DFT results

The reaction Mo(cht)(CO)3 → C10H7MoO3* + H* (by C-H scission; Mo(cht)(CO)3 = tricarbonyl(cycloheptatriene)molybdenum) on clean C54-TiSi2(001) surface (1.57 nm² supercell) was studied in rev-vdW-DF2//r²SCAN+rVV10 (remark: r2SCAN+rVV10 missed its lab check on barriers; a lower path may exist; other bonds change too; the slab has a lower form), where its transition-state energy relative to the separated reactants equals -1.89 eV and its greatest barrier out of a local minimum on the reaction path equals 1.09 eV.
single Pt adatom on freestanding single-layer h-BN with an B-centred tetravacancy (central B and its three neighbours removed) was studied in r²SCAN+rVV10 (remark: this method missed its lab check), where its maximum binding energy over all sites, relative to the free atom (positive = bound) equals 6.31 eV, its energy at the most stable site relative to bulk Pt equals -0.20 eV and its lowest-energy-site energy with respect to an adatom on the pristine monolayer equals -4.61 eV.